{"compound": "bcc niobium", "method": "PET-OMAD-S (machine-learned potential)", "longitudinal sound velocity vl (polycrystalline) [km/s]": 4.486, "aggregate shear-wave velocity VS [km/s]": 1.589, "Debye temperature (elastic) [K]": 206.8, "experimental value": "longitudinal speed of sound 5.122 km/s (cubic, 0 K), transverse speed of sound 2.1 km/s (polycrystal, 293 K), Debye temperature 276 K (calorimetric, limit T to 0 K)"}
{"compound": "MnFeNi₂", "space_group": "#119", "method": "MEAM (force field)", "minimum optical phonon frequency ω_min at the Γ point (imaginary modes negative) [cm-1]": 183.5}
{"compound": "TiNbGe₄", "space_group": "#22", "system": "neutral Va_Ge center (14-fold site), supercell of 36 atoms", "method": "PBEsol", "electronic density of states near the Fermi level (within about 0.4 eV) [states/eV per atom]": 0.363}
{"compound": "Pb₂Si₂Ge₃C", "space_group": "#42", "method": "vdW-DF-cx", "remark": "doubtful: it includes the strain energy of another functional's geometry", "energy of mixing ΔE_mix (reference states: PbSiGe₂ and PbSiC₂, both in space group P4̄m2) [meV atom⁻¹]": 76.91}
{"compound": "ullmannite (nickel antimony sulfide)", "system": "(001) face, thickness t = 5.9 Å", "method": "PBE", "remark": "doubtful: it includes the strain energy of another functional's geometry", "surface energy per unit area [J m-2]": 0.5}
{"compound": "In₃AlN₄", "space_group": "#6", "system": "Ge_Al center, 1 out of 4", "method": "PBEsol", "energy of substitution [eV]": 2.5}
{"compound": "GeSi₃C₃Sn", "space_group": "#8", "system": "P_Si center (next to 2 C), 16.7% P doping", "method": "r²SCAN", "electronic density of states near the Fermi level (within about 0.4 eV) [states/eV per atom]": 0.133}
{"compound": "HfZrS₄", "system": "nanosheet", "method": "HSE06", "theoretical energy band gap [eV]": 1.9}